Calculated properties

gaseous YCp3⁺, doublet, cation of: tris(cyclopentadienyl)yttrium / ωB97X-D3(BJ) / Hirshfeld charge on the Y atom: 0.54 e / least positive Hirshfeld charge on one cyclopentadienyl ligand: 0.15 e / most positive Hirshfeld charge on one cyclopentadienyl ligand: 0.17 e / Hirshfeld spin population on the Y atom: -0.03 / lowest Hirshfeld spin population on one cyclopentadienyl ligand: 0.33 / highest Hirshfeld spin population on one cyclopentadienyl ligand: 0.37
dissociation of gas-phase NClBr on electron capture into neutral Cl and a loose fragment complex of overall formula NBr⁻ / CCSD(T)//ωB97X-D3(BJ) (remark: not checked against measurements) / thermochemical threshold energy at 0 K: 0.68 eV